According to r2SCAN+rVV10, AlI₂Br (No. 36) has a volume of 39 Å³/atom.
According to r2SCAN+rVV10, ZrHfSiBr₂ (No. 156) has a solar absorptance of a flat surface of 57 %, a quasi-static Q_LSPR (−ε_1/ε_2) at 633 nm of 0.00 and a reflectance at 633 nm of 24 %.